Calculated properties

According to PBEsol+DMFT, Hf3V2C3N2 (I4/mmm) has a largest screened d-shell local moment in the paramagnetic phase of 0.282 Bohr magnetons, a largest instantaneous d-electron local moment of 1.789 Bohr magnetons and a QP mass enhancement of 1.249.
According to PBEsol+DMFT, MoAlO2 (R-3m) (at 4 GPa) has a largest screened d-shell local moment in the paramagnetic phase of 0.061 Bohr magnetons, a largest instantaneous d-electron local moment of 1.616 Bohr magnetons and a QP mass enhancement of 1.122.
According to PBEsol+DMFT, Ba3Sc2Cr2As2O5 (I4/mmm, tetragonal) has a largest screened d-shell local moment in the paramagnetic phase of 3.821 Bohr magnetons and a largest instantaneous d-electron local moment of 4.020 Bohr magnetons.
At the PBEsol+DMFT level, ScCu2TaO6 (R3, rhombohedral) shows a largest screened d-shell local moment in the paramagnetic phase of 0.913 Bohr magnetons and a largest instantaneous d-electron local moment of 0.968 Bohr magnetons.
According to PBEsol+DMFT, Mn2CoNi4 (Imm2, orthorhombic) has a largest screened d-shell local moment in the paramagnetic phase of 2.740 Bohr magnetons and a largest instantaneous d-electron local moment of 3.133 Bohr magnetons.
At the PBEsol+DMFT level, Pt4Ni5 (I4/mmm, tetragonal) shows a largest screened d-shell local moment in the paramagnetic phase of 0.352 Bohr magnetons, a largest instantaneous d-electron local moment of 1.061 Bohr magnetons and a QP mass enhancement of 1.746.
At the PBEsol+DMFT level, TaNbInB (P-3m1, trigonal) shows a largest screened d-shell local moment in the paramagnetic phase of 0.000 Bohr magnetons, a largest instantaneous d-electron local moment of 1.705 Bohr magnetons and a QP mass enhancement of 1.040.
According to PBEsol+DMFT, TiCo6Si5 (Cmmm, orthorhombic) has a largest screened d-shell local moment in the paramagnetic phase of 0.225 Bohr magnetons, a largest instantaneous d-electron local moment of 1.583 Bohr magnetons and a QP mass enhancement of 1.398.